DFT results

gaseous ScCl2(NHtBu)⁺, doublet, rearranged, cation of: (tert-butylamido)dichloroscandium by ωB97X-D3(BJ) → d_min(Sc–Cl) 2.234 Å, interatomic distance d(Sc-N) 2.180 Å